DFT results

PBEsol ΔSCF on r2SCAN+rVV10 geometries gives a C atom (in C9H17HfN2; bonded to H, 2 C and Hf; one of 5 alike) of the adsorbed product of the step O-H* + HfCp(NMe2)3 → O-Hf(C5H5)(NMe2)2* + HNMe2 on α-cristobalite SiO2(101) surface with 4.9 single silanol groups per nm² (at a coverage of 0.61/nm²) (remark: not checked against measurements; the product may have lower forms) a core-level C 1s binding-energy shift (relative to C bonded to H, 2 C and Hf in gaseous HfCp(NMe2)3) of 0.29 eV.

HSE06 ΔSCF on r2SCAN+rVV10 geometries predicts that a C atom (in CH3; bonded to 3 H, and to O of the surface; one of 2 alike) of reacted AlMe3 (split into CH3Al (on O), CH3 (on O) and CH3CuO (with CuO from the slab, with no bond to the surface)) on bare Cu2O(111) (coverage 0.81 per nm²) (remark: not checked against measurements; another termination may be more stable; the surface is metastable, as it has a lower form; includes a rearrangement of the slab; other products may be lower; less sure, as electrons probably drifted into a level that the hole pulls down) has a core-level C 1s binding-energy shift (relative to C bonded to 3 H and Al in gaseous AlMe3) of 1.82 eV.

HSE06 ΔSCF on r2SCAN+rVV10 geometries predicts that a C atom (in C11H20O2; bonded to 4 C; C-C 1.53 to 1.57 Å) of reacted 2,2,6,6-tetramethyl-3,5-heptanedione (enol) (inserted into a surface Si-N bond) on amorphous Si3N4 with NH2 and NH surface densities of 4.3 and 4.3 nm⁻², respectively (at a coverage of 0.43/nm²) (remark: not checked against measurements; one small patch, and a learned potential made the glass; the surface is metastable, as it has a lower form; other products may be lower) has a core-level C 1s binding-energy shift (relative to C bonded to 4 C in gaseous Hthd, 1.53, 1.53, 1.54 and 1.54 Å from its heavy neighbours) of -1.73 eV.

r2SCAN ΔSCF on r2SCAN+rVV10 geometries predicts that a C atom (bonded to 3 H and O) of intact adsorbed Hf(MeCp)2Me(OMe) on bare Mo(110) surface (at a coverage of 0.65/nm²) (remark: not checked against measurements; partly dissociated, with a bond stretched by over 18%; at best metastable, as a reacted form is lower) has a core-level C 1s binding-energy shift (relative to C bonded to 3 H and O in gaseous Hf(MeCp)2Me(OMe), after adding the adsorbate-free surface's work function) of -0.60 eV, an initial-state part of the C 1s shift (relative to C bonded to 3 H and O in gaseous Hf(MeCp)2Me(OMe), after adding the adsorbate-free surface's work function) of 1.79 eV and a final-state (screening) part of the C 1s shift (relative to C bonded to 3 H and O in gaseous Hf(MeCp)2Me(OMe), after adding the adsorbate-free surface's work function) of -2.39 eV.

RPBE ΔSCF on r2SCAN+rVV10 geometries gives a C atom (bonded to H, 2 C and Ru; one of 4 alike) of intact adsorbed tricarbonyl(1,3-cyclohexadiene)ruthenium on bare Ru(0001) (coverage 0.99 per nm²) (remark: not checked against measurements; at best metastable, as a reacted form is lower; a charge-transfer final state, so the main line may lie higher) a core-level C 1s binding-energy shift (relative to C bonded to H, 2 C and Ru in gaseous Ru(chd)(CO)3, a mean over 4 such atoms, after adding the adsorbate-free surface's work function) of -1.57 eV.

PBEsol ΔSCF on r2SCAN+rVV10 geometries gives a C atom (in a molecule with no bond to the surface; bonded to 3 H and C) of intact adsorbed Pt(MeCp)Me3 on hydroxylated α-Al2O3(0001), with 15.3 bridging OH per nm² (coverage 0.73 per nm²) (remark: not checked against measurements) a core-level C 1s binding-energy shift (relative to C bonded to 3 H and C in gaseous Pt(MeCp)Me3) of -1.05 eV.

HSE06 ΔSCF on r2SCAN geometries predicts that a vacancy–Ge defect pair (V_C–Ge_Si) in 4H-SiC (4H polytype, charge 0, on the C site with 4 Si at 1.89 Å and the Si site with 4 C at 1.89 to 1.90 Å, atom: C with 3 Si at 1.87 to 1.90 Å and 1 Ge at 2.10 Å, 2.1 Å from the defect) (remark: such values missed their lab check) has a core-level C 1s binding-energy shift (relative to the same site in the perfect crystal) of 0.17 eV and a core-level C 1s binding-energy shift (relative to the mean over C's sites in the perfect crystal) of 0.14 eV.

r2SCAN ΔSCF on r2SCAN+rVV10 geometries predicts that a C atom (in C2H3O2; bonded to 3 H and C) of reacted acetic acid (split into C2H3O2 (on Zr) and H (on O)) on hydroxylated (001) surface of monoclinic ZrO2 with 7.5 bridging OH groups per nm² (at a coverage of 0.93/nm²) (remark: not checked against measurements; other products may be lower) has a core-level C 1s binding-energy shift (relative to C bonded to 3 H and C in gaseous AcOH) of -1.50 eV, an initial-state part of the C 1s shift (relative to C bonded to 3 H and C in gaseous AcOH) of -0.28 eV and a final-state (screening) part of the C 1s shift (relative to C bonded to 3 H and C in gaseous AcOH) of -1.22 eV.

HSE06 ΔSCF on r2SCAN+rVV10 geometries predicts that a C atom (in C2H4O2; bonded to 2 O and C, and to Si of the surface) of reacted acetic acid (inserted into a surface Si-Si bond) on bare 2×2 adatom–rest-atom reconstructed (111) face of Si (at a coverage of 0.65/nm²) (remark: not checked against measurements; the real surface's full reconstruction is left out; other products may be lower) has a core-level C 1s binding-energy shift (relative to C bonded to 2 O and C in gaseous AcOH) of -3.71 eV.

r2SCAN ΔSCF on r2SCAN+rVV10 geometries gives a C atom (in C2H5Zn; bonded to 3 H and C) of the adsorbed product of the step ZnEt2 → ZnEt* + Et* on bare AlN(10-10) (coverage 1.08 per nm²) (remark: not checked against measurements; the product may have lower forms) a core-level C 1s binding-energy shift (relative to C bonded to 3 H and C in gaseous ZnEt2) of -0.26 eV, an initial-state part of the C 1s shift (relative to C bonded to 3 H and C in gaseous ZnEt2) of 1.33 eV and a final-state (screening) part of the C 1s shift (relative to C bonded to 3 H and C in gaseous ZnEt2) of -1.59 eV.

HSE06 ΔSCF predicts that a C atom (bonded to 3 Si at 1.79 to 1.80 Å; 2.4 Å from the defect's centre; 1.0 Å into the 4H-SiC from the interface at the Si face (0001) of 4H-SiC) at a Si vacancy with added 2 H (charge -1; spin moment 1 μB; 3.4 Å into the 4H-SiC from the interface at the Si face (0001) of 4H-SiC) in a stack of SiO2 on 4H-SiC(0001) and (000-1) (remark: atoms' shifts narrowly missed their lab check; one small model of the interface; the mean of any spin-split line) has a core-level C 1s binding-energy shift (relative to the mean line inside the 4H-SiC without the defect) of -1.94 eV.

PBEsol ΔSCF on r2SCAN+rVV10 geometries predicts that a C atom (bonded to 3 H and C) of intact adsorbed Pt(MeCp)Me3 on bare monoclinic HfO2(-111) (coverage 0.76 per nm²) (remark: not checked against measurements) has a core-level C 1s binding-energy shift (relative to C bonded to 3 H and C in gaseous Pt(MeCp)Me3) of -0.51 eV.